DFT (PBEsol) gives the band of the Si-O stretch of OH bonded to Si (mixed with the bend of OH bonded to Si; motion of the slab's own bonds; the lower in wavenumber of 2 such; one mode per cell) at the reacting site before the step O-MoCl4* + SiH4 → O-MoHCl3* + SiH3Cl (earlier: MoCl5 binds at O-H and loses Cl as HCl) on α-cristobalite SiO2(101) with a single-silanol density of 4.9 nm⁻² (in-plane cell area of 1.6 nm²) (remark: not checked against measurements) an IR intensity per cell with the field normal to the surface of 27 km/mol. HSE06-D3(BJ) gives the band of the bend of NH bonded to three Al (the lower in wavenumber of 2 such; one mode per cell) at the reacting site after the step O-H* + HfCl4 → O-HfCl3* + HCl on (10-10) face of AlN whose topmost Al atoms each carry one OH and whose topmost N atoms each carry one H (in-plane cell area of 0.9 nm²) (remark: not checked against measurements; this method's intensities are noisy here, and weak ones by twofold or more; the product may have lower forms) an IR intensity per cell with the field normal to the surface of 34 km/mol. DFT (PBEsol) gives the band of the skeletal bend at C bonded to O, Ru and two W (mixed with the symmetric Ru-C stretch of CH2 bonded to C and Ru; 2 modes per cell) at the reacting site after the step Ru(dmbd)(CO)3 → Ru(dmbd)(CO)2* + CO* (dmbd = 2,3-dimethylbutadiene) on clean W(110) (in-plane cell area of 1.1 nm²) (remark: not checked against measurements; the product may have lower forms) an IR intensity per cell with the field normal to the surface of 2.6 km/mol. rev-vdW-DF2 predicts that the band of the antisymmetric C-H stretch of CH3 bonded to three Mo (one mode per cell) at the reacting site before the step Me* → CH2* + H* (earlier: Me is adsorbed alone) on clean Mo(110) (in-plane cell area of 1.1 nm²) (remark: not checked against measurements) has an IR intensity per cell with the field normal to the surface of 0.0 km/mol. DFT (PBEsol) gives the band of the antisymmetric N-H stretch of weakly hydrogen-bonded NH2 bonded to Hf and Si (one mode per cell) at the reacting site before the step N-Hf(NH2)(NEtMe)2* + NH3 → N-Hf(NH2)2(NEtMe)* + HNEtMe (earlier: Hf(NEtMe)4 binds at N-H and loses NEtMe as HNEtMe, then NH3 replaces the grafted group's NEtMe with NH2, releasing HNEtMe) on β-Si3N4(0001) surface terminated with 6.0 NH2 and 6.0 NH per nm² (in-plane cell area of 1.5 nm²) (remark: not checked against measurements; rough, from few k-points) an integrated IR absorption intensity per cell, summed over both in-plane polarisations of 42 km/mol. r2SCAN+rVV10 predicts that the band of the bend of OH bonded to Ga and In (the 4th highest in wavenumber of 4 such; one mode per cell) at the reacting site before the step O-H* + WF6 → O-WF5* + HF on a-InGaZnO4 with 6.9 surface OH sites per nm² (in-plane cell area of 1.2 nm²) (remark: not checked against measurements; one small patch, and a learned potential made the glass; less sure, as it couples to atoms that were held) has an IR intensity per cell with the field normal to the surface of 19 km/mol. rev-vdW-DF2 predicts that the band of the O-H stretch of OH bonded to two Al (the higher in wavenumber of 2 such; 2 modes per cell) at the reacting site before the step O-H* + RuCp2 → O-Ru(C5H5)* + CpH on α-Al2O3(0001) (hydroxylated, bridging OH: 15.3 nm⁻²) (in-plane cell area of 1.4 nm²) (remark: not checked against measurements) has an IR intensity per cell with the field normal to the surface of 20 km/mol. r2SCAN+rVV10 predicts that the band of the antisymmetric Si-H stretch of SiH3 bonded to Si (one mode per cell) at the reacting site after the step Si2H6(g) → Si2H5* + H* (at two bonded surface atoms (bare Ge and bare Ge)) on otherwise H-covered Si(110) (1.3 nm² cell) (remark: not checked against measurements; the product may have lower forms) has an IR intensity per cell with the field normal to the surface of 2.2 km/mol. rev-vdW-DF2 predicts that the band of the bend of OH bonded to two Hf (the highest in wavenumber of 4 such; one mode per cell) at the reacting site after the step O-H* + HfCl4 → O-HfCl3* + HCl on hydroxylated m-HfO2(001) with 7.6 bridging OH/nm² (in-plane cell area of 1.1 nm²) (remark: not checked against measurements; the product may have lower forms) has an IR intensity per cell with the field normal to the surface of 0.1 km/mol. rev-vdW-DF2 predicts that the band of the twist of CH2 bonded to C and Ir (mixed with the bend of CH bonded to two C, Ir and Pt; one mode per cell) at the reacting site after the step Pt(MeCp)Me3 → C9H15Pt* + H* (Pt(MeCp)Me3 dissociates at a C-H bond of the ring's methyl) on clean Ir(111) (in-plane cell area of 1.0 nm²) (remark: not checked against measurements; the product may have lower forms) has an IR intensity per cell with the field normal to the surface of 0.0 km/mol. DFT (PBEsol) gives the band of the symmetric Ru-F stretch of F bonded to three Ru (one mode per cell) at the reacting site after the step WF6 → WF5* + F* on bare Ru(0001) (1.0 nm² cell) (remark: not checked against measurements; the product may have lower forms) an IR intensity per cell with the field normal to the surface of 4.8 km/mol. r2SCAN+rVV10 predicts that the band of the symmetric Ge-F stretch of F bonded to two Ge (6 modes per cell) on fluorinated rutile GeO2(110), with 5.6 terminal F and 5.6 bridging F per nm² (1.1 nm² cell) (remark: not checked against measurements) has an IR intensity per cell with the field normal to the surface of 74 km/mol.